Formula; System; Method; Remark; Thermochemical threshold energy at 0 K [eV]
the gas-phase dissociative electron attachment e⁻ + NiF(acac) → NiF⁻ + acac; acac: acetylacetonato; B2GP-PLYP-D3(BJ)//ωB97X-D3(BJ); "not checked against measurements; a ground state's spin is unsure"; 3.06
gas-phase negative ion formation via e⁻ + ReI2 → ReI + I⁻; -; B2GP-PLYP-D3(BJ)//ωB97X-D3(BJ); "not checked against measurements; a ground state's spin is unsure"; 0.64
gas-phase dissociative electron attachment e⁻ + BMe(PH3) → B(PH3) + CH3⁻; -; B2GP-PLYP-D3(BJ)//ωB97X-D3(BJ); "not checked against measurements; a ground state's spin is unsure"; 3.72
gas-phase electron-impact dissociative ionization e + TiOCl → TiO⁺ + Cl + 2e; -; PBE0-D3(BJ)//ωB97X-D3(BJ); not checked against measurements; 11.48